crystal  system  theory  remark  desorption energy of the etch product [eV]
a-ZrF4  reaction ZrH2* + 2 F* → Zr vacancy + ZrH2F2(g) at a top Zr atom (originally bonded to 6 F), in-plane supercell area: 1.39 nm2  ωB97M-V//r2SCAN+rVV10  not checked against measurements; one site of one small amorphous model  3.26
bare bixbyite Sc2O3(111)  reaction Sc(CF3COO)3* + 3 H* (on O) → Sc vacancy holding 3 H + Sc(CF3COO)3(g) at a top Sc atom (originally bonded to 5 O), 1.67 nm² cell  rev-vdW-DF2//r2SCAN+rVV10  not checked against measurements; a state may be metastable  5.16
α-AlF3(01-12), 5c site  reaction Al(CH3COO)3* → Al vacancy + Al(CH3COO)3(g) at a top Al atom (originally bonded to 5 F), in-plane supercell area: 1.92 nm2  rev-vdW-DF2//r2SCAN+rVV10  not checked against measurements; a state may be metastable  4.70
LaF3(0001) surface  reaction La(OH)3* → La vacancy + La(OH)3(g) at a top La atom (originally bonded to 9 F), in-plane supercell area: 1.33 nm2  rev-vdW-DF2//r2SCAN+rVV10  not checked against measurements  5.58
SnF4(001) surface  reaction Sn(NMe2)3* + F* → Sn vacancy + SnF(NMe2)3(g) at a top Sn atom (originally bonded to 6 F), in-plane supercell area: 1.65 nm2  r2SCAN+rVV10  not checked against measurements; a state may be metastable  4.66
clean α-Al2O3(0001) surface  reaction AlCl3(CH3CN)2* + 3 H* (on O) → Al vacancy holding 3 H + AlCl3(CH3CN)2(g) at a top Al atom (originally bonded to 3 O), in-plane supercell area: 1.37 nm2  RPBE//r2SCAN+rVV10  not checked against measurements; a state may be metastable; crowded by its periodic images  1.14
fluorinated monoclinic HfO2(-111) surface at a F coverage of 18.3 nm⁻²  reaction Hf(acnac)2* + 2 F* → Hf vacancy + HfF2(acnac)2(g) (acnac = 4-iminopent-2-en-2-olate) at a top Hf atom (originally bonded to 6 F; already out on the surface, 6.3 Å from its lattice site), reconstructed surface, 1.31 nm² cell  ωB97M-V//r2SCAN+rVV10  not checked against measurements; the surface has many rebuilt forms, and lower ones may exist; the surface is metastable, as it has a lower form  4.03
NiCl2(10-14) with one added NiCl2 unit  reaction NiBr2* → NiBr2(g) at the added Ni atom (originally bonded to 4 Cl), 1.44 nm² cell  HSE06-D3(BJ)//r2SCAN+rVV10  not checked against measurements  1.50
F-terminated bixbyite In2O3(111) (3.4 F nm⁻²)  reaction In(N2H4)* + 3 F* → In vacancy + InF3(N2H4)(g) at a top In atom (originally bonded to 3 O and 3 F), in-plane supercell area: 1.78 nm2  ωB97M-V//r2SCAN+rVV10  not checked against measurements; a state may be metastable  6.05
β-ZrF4(100) slab with one ZrF4 unit added  reaction ZrI3* + F* → ZrFI3(g) at the added Zr atom (originally bonded to 6 F), in-plane supercell area: 1.54 nm2  RPBE//r2SCAN+rVV10  not checked against measurements  -0.69
fivefold-coordinated site on GaF3(01-12)  reaction Ga(acnac)* + 2 F* → Ga vacancy + GaF2(acnac)(g) (acnac = 4-iminopent-2-en-2-olate) at a top Ga atom (originally bonded to 5 F), in-plane supercell area: 2.01 nm2  r2SCAN+rVV10  not checked against measurements  4.93
ZnF2(110) plus one ZnF2 unit  reaction ZnBr* + F* → ZnFBr(g) at the added Zn atom (originally bonded to 5 F), in-plane supercell area: 1.65 nm2  r2SCAN+rVV10  not checked against measurements  2.29
MnCl2(10-14) surface  reaction MnI2* → Mn vacancy + MnI2(g) at a top Mn atom (originally bonded to 5 Cl), in-plane supercell area: 1.58 nm2  HSE06-D3(BJ)//r2SCAN+rVV10  not checked against measurements  3.14